Computed values

| Formula | Symmetry | System | Theory | Result |
|---|---|---|---|---|
| Cd₄S₃Te₃Zn₂ | P3m1 | - | HSE06 | calculated widest gap near the Fermi level 0.993 eV; calculated gap between filled and empty levels 0.993 eV |
| MnTiV₂ | Immm | neutral vanadium-on-manganese antisite defect, 36-atom cell, from the pure elements | PET-OMat-S (machine-learned potential) | formation energy 1.01 eV |
| F₄O₂Rb₂Te | I4/m | Sr(Rb) defect, 1 in 8 | GAM | substitution energy -1.12 eV |
| BCIn₂Ni₂Rh₄ | I4/mmm | - | TM | density of states within about 0.4 eV of the Fermi level 0.432 states/eV per atom |
| Rb4SSe | P4/mmm | (101) surface, 18.0 Å film | HSE06 | mean distance to the nearest neighbour 3.400 Å; distance between the film's outermost nuclei 16.01 Å; shortest distance between two atoms 3.369 Å |
| CuNi₂ | I4₁/amd | - | PBEsol | formation energy 0.04 eV per atom |
| AsS₂ | C2 | free-standing 2D crystal, 3 layers | optB86b-vdW | ionization energy 5.74 eV |
| NaIn2GaI4 | P2/m | neutral Ga vacancy, 32-atom cell | HSE06 | calculated widest gap near the Fermi level 2.016 eV; calculated gap between filled and empty levels 0.000 eV |
| ordered Zr₀.₅Ti₀.₅SSe | P2/m | - | LDA (VWN) | density of states within about 0.2 eV of the Fermi level 0.147 states/eV per atom |
| Hf5Zn3 | P4/mmm | (110) surface, 9.0 Å film | HSE06 | work function 4.29 eV |
| AgCu₂ | P3̄m1 | (112̄0) slab, 5.4 Å film | SG4 | work function 4.19 eV |
| Ba₃N₂OZn | P4/mmm | (110) slab, 11.5 Å film | PBEsol | surface energy 0.37 J/m² |